DFT results

An O atom (of a hydroxyl; neighbours Zn at 1.97 Å (which has 4 O), Zn at 1.99 Å (5 O); H at 0.972 Å; 0.97 Å from the defect) at interstitial H (charge +1; as a hydroxyl; nearest metals Zn at 2.4 Å, Zn at 2.5 Å, In at 2.7 Å, Ga at 2.7 Å and Zn at 2.8 Å) in non-crystalline InGaZnO4 formed by cooling at 3 kelvin per picosecond (broadening = 1 eV, energy calibrated to expt. ZnO peak) was studied in r2SCAN with a full core hole (remark: not checked against measurements; a learned potential made the glass; includes a lasting rearrangement of the glass), where its O K-edge XAS peak cross-section (1st of 3 peaks) equals 1.43 Mb, its σ_abs at O K-edge peak 2 of 3 equals 0.58 Mb and its photoabsorption cross-section σ at the 3rd of 3 O K-edge peaks equals 0.50 Mb.
Within LAK with a full core hole on r2SCAN geometries, the mean spectrum of 8 random O atoms in a-InGaO (In:Ga = 3:1) (defect-free, melt-quenched sample 4, broadened by 1 eV, energy scale aligned to the experimental peak of ZnO) (remark: not checked against measurements; a learned potential made the glass) is found to have an O K-edge XAS peak cross-section (1st of 2 peaks) of 0.93 Mb and a σ_abs at O K-edge peak 2 of 2 of 0.70 Mb.
Within LAK with a full core hole on r2SCAN geometries, an O atom (neighbours Ga at 1.82 Å (which has 4 O), Zn at 1.85 Å (4 O), In at 2.22 Å (4 O); 3.37 Å from the defect) at an O vacancy (charge 0; the missing O was bonded to 3 In and 1 Ga; nearest metals Ga at 1.5 Å, In at 1.8 Å, In at 2.3 Å, In at 2.8 Å and In at 3.8 Å) in amorphous multicomponent oxide with In, Ga and Zn cations in a mole ratio of 4:1:1 (broadening = 1 eV, energy calibrated to expt. ZnO peak) (remark: not checked against measurements; a learned potential made the glass) is found to have an O K-edge XAS peak cross-section (1st of 5 peaks) of 0.81 Mb, a σ_abs at O K-edge peak 2 of 5 of 0.84 Mb, a photoabsorption cross-section σ at the 3rd of 5 O K-edge peaks of 0.74 Mb, an O K-edge absorption cross section at the 4th of 5 peaks of 0.59 Mb and an O K-edge absorption cross section at the 5th of 5 peaks of 0.48 Mb.
Within r2SCAN with half a core hole, an O atom (neighbours Zn at 1.98 Å (which has 4 O), In at 2.16 Å (5 O), In at 2.17 Å (6 O), In at 2.59 Å (5 O)) in amorphous multicomponent oxide with In, Ga and Zn cations in a mole ratio of 3:1:2 (defect-free, melt-quenched sample 2, broadened by 1 eV, energy scale aligned to the experimental peak of ZnO) (remark: not checked against measurements; a learned potential made the glass) is found to have an O K-edge XAS peak cross-section (1st of 4 peaks) of 0.69 Mb, a σ_abs at O K-edge peak 2 of 4 of 0.71 Mb, a photoabsorption cross-section σ at the 3rd of 4 O K-edge peaks of 1.08 Mb and an O K-edge absorption cross section at the 4th of 4 peaks of 0.47 Mb.
An O atom (neighbours Ga at 1.89 Å (which has 3 O), Zn at 1.98 Å (4 O), Zn at 2.07 Å (4 O), In at 2.27 Å (6 O); 2.43 Å from the defect) at an O vacancy (charge 0; the missing O was bonded to 2 Ga and 1 Zn; nearest metals Ga at 1.4 Å, Ga at 1.4 Å, Zn at 2.1 Å, In at 3.1 Å and Zn at 3.2 Å) in amorphous multicomponent oxide with In, Ga and Zn cations in a mole ratio of 1:1:2 (broadening = 1 eV, energy calibrated to expt. ZnO peak) was studied in LAK with a full core hole on r2SCAN geometries (remark: not checked against measurements; a learned potential made the glass), where its O K-edge XAS peak cross-section (1st of 2 peaks) equals 0.97 Mb and its σ_abs at O K-edge peak 2 of 2 equals 0.46 Mb.
An O atom (neighbours Ga at 1.88 Å (which has 4 O), Ga at 2.02 Å (5 O), In at 2.15 Å (6 O), In at 2.40 Å (6 O); 2.6 Å from the defect) at an O vacancy (charge +2; the missing O was bonded to 2 Ga and 1 Zn; nearest metals Zn at 2.0 Å, Ga at 2.2 Å, Ga at 2.3 Å, Ga at 2.5 Å and Ga at 3.3 Å) in amorphous multicomponent oxide with In, Ga and Zn cations in a mole ratio of 2:1:1 (broadening = 1 eV, energy calibrated to expt. ZnO peak) was studied in r2SCAN with a full core hole (remark: not checked against measurements; a learned potential made the glass), where its O K-edge XAS peak cross-section (1st of 4 peaks) equals 1.00 Mb, its σ_abs at O K-edge peak 2 of 4 equals 0.60 Mb, its photoabsorption cross-section σ at the 3rd of 4 O K-edge peaks equals 0.80 Mb and its O K-edge absorption cross section at the 4th of 4 peaks equals 0.42 Mb.
An O atom (neighbours In at 2.12 Å (which has 4 O), In at 2.19 Å (5 O), In at 2.26 Å (4 O), In at 2.46 Å (5 O); 2.33 Å from the defect) at an O vacancy (charge 0; the missing O was bonded to 4 In; nearest metals In at 1.5 Å, In at 2.1 Å, In at 2.2 Å, In at 2.6 Å and Zn at 3.7 Å) in amorphous multicomponent oxide with In, Ga and Zn cations in a mole ratio of 5:1:6 (broadening = 1 eV, energy calibrated to expt. ZnO peak) was studied in r2SCAN with a full core hole (remark: not checked against measurements; a learned potential made the glass), where its O K-edge XAS peak cross-section (1st of 3 peaks) equals 1.06 Mb, its σ_abs at O K-edge peak 2 of 3 equals 0.69 Mb and its photoabsorption cross-section σ at the 3rd of 3 O K-edge peaks equals 0.87 Mb.
An O atom (of a hydroxyl; neighbours Ga at 2.07 Å (which has 5 O), In at 2.23 Å (6 O), In at 2.25 Å (5 O); H at 0.978 Å; 0.98 Å from the defect) at interstitial H (charge +1; as a hydroxyl; nearest metals Ga at 2.5 Å, In at 2.7 Å, Zn at 2.7 Å, In at 2.9 Å and Ga at 2.9 Å) in amorphous multicomponent oxide with In, Ga and Zn cations in a mole ratio of 1:2:1 (broadening = 1 eV, energy calibrated to expt. ZnO peak) was studied in r2SCAN with half a core hole (remark: not checked against measurements; a learned potential made the glass), where its O K-edge XAS peak cross-section (1st of 3 peaks) equals 1.52 Mb, its σ_abs at O K-edge peak 2 of 3 equals 1.05 Mb and its photoabsorption cross-section σ at the 3rd of 3 O K-edge peaks equals 0.57 Mb.
Within r2SCAN with a full core hole, an O atom (neighbours Zn at 2.00 Å (which has 4 O), In at 2.10 Å (5 O), In at 2.16 Å (6 O), In at 2.53 Å (6 O)) in amorphous multicomponent oxide with In, Ga and Zn cations in a mole ratio of 3:1:1 (defect-free, melt-quenched sample 4, broadened by 1 eV, energy scale aligned to the experimental peak of ZnO) (remark: not checked against measurements; a learned potential made the glass) is found to have an O K-edge XAS peak cross-section (1st of 3 peaks) of 1.21 Mb, a σ_abs at O K-edge peak 2 of 3 of 0.81 Mb and a photoabsorption cross-section σ at the 3rd of 3 O K-edge peaks of 0.47 Mb.
Within LAK with a full core hole on r2SCAN geometries, an O atom (neighbours Ga at 1.80 Å (which has 4 O), In at 2.15 Å (6 O), In at 2.19 Å (6 O)) in amorphous multicomponent oxide with In, Ga and Zn cations in a mole ratio of 5:1:3 (defect-free, melt-quenched sample 1, broadened by 1 eV, energy scale aligned to the experimental peak of ZnO) (remark: not checked against measurements; a learned potential made the glass) is found to have an O K-edge XAS peak cross-section (1st of 2 peaks) of 1.32 Mb and a σ_abs at O K-edge peak 2 of 2 of 0.71 Mb.
An O atom (neighbours Ga at 1.88 Å (which has 5 O), In at 2.05 Å (6 O), In at 2.32 Å (7 O)) in a-InGaO (In:Ga = 1:1) (defect-free, melt-quenched sample 1, broadened by 1 eV, energy scale aligned to the experimental peak of ZnO) was studied in r2SCAN with a full core hole (remark: not checked against measurements; a learned potential made the glass), where its O K-edge XAS peak cross-section (1st of 2 peaks) equals 1.22 Mb and its σ_abs at O K-edge peak 2 of 2 equals 0.58 Mb.
Within LAK with a full core hole on r2SCAN geometries, an O atom (neighbours Ga at 1.87 Å (which has 4 O), Ga at 1.91 Å (4 O), Zn at 2.04 Å (4 O)) in amorphous multicomponent oxide with In, Ga and Zn cations in a mole ratio of 1:3:2 (defect-free, melt-quenched sample 2, broadened by 1 eV, energy scale aligned to the experimental peak of ZnO) (remark: not checked against measurements; a learned potential made the glass) is found to have an O K-edge XAS peak cross-section (1st of 3 peaks) of 1.47 Mb, a σ_abs at O K-edge peak 2 of 3 of 0.89 Mb and a photoabsorption cross-section σ at the 3rd of 3 O K-edge peaks of 0.41 Mb.